Computed values

r²SCAN+D3(BJ) run on As2Te3 (arsenic(III) telluride) in P-1, triclinic, P_{Te} (6-fold site), 1 in 21 finished: substitution energy = 0.79 eV
SevenNet-l3i5 (machine-learned potential) run on SnGe3SSe3 in Pm finished: formation energy = -0.28 eV/atom
vdW-DF2 run on Sr2Ir2GaSi in P4mm, tetragonal, As_{Si}, 1 in 4 finished: density of states within about 0.4 eV of the Fermi level = 0.504 states/eV per atom
PBEsol run on cubic double perovskite Ba2ZnUO6 finished: calculated widest gap near the Fermi level = 1.737 eV, calculated gap between filled and empty levels = 1.737 eV
HSE06 run on Ca2Pt3InAl4 in P-4m2, tetragonal finished: density of states within about 0.4 eV of the Fermi level = 0.384 states/eV per atom
BEEF-vdW run on Hf5Se7Te3 in P3m1 finished: density of states within about 0.4 eV of the Fermi level = 0.228 states/eV per atom
PBEsol run on W5Si3-type pentavanadium trisilicide, (101) surface plane, 4.2 Å film finished: work function = 4.42 eV
EAM (force field) run on Ag3Cu in P4/nmm, tetragonal, (100) surface plane, 5.7 Å film finished: surface energy = 1.08 J/m2
PBEsol run on PdAgF4 in C2/m, (100) surface, 7.1 Å film finished: density of states within about 0.2 eV of the Fermi level = 0.243 states/eV per atom
r2SCAN run on AgBiSF2 in Cmcm, orthorhombic finished: lattice constant a = 3.838 Å, lattice constant c = 7.264 Å
HSE06+D3 run on Si4SOSe6 in Cm, monoclinic finished: electron effective mass = 0.92 m_e
PBEsol run on InAl3PAs3 in Pmm2, orthorhombic, Zn_{In}, 1 in 4 finished: substitution energy = 0.53 eV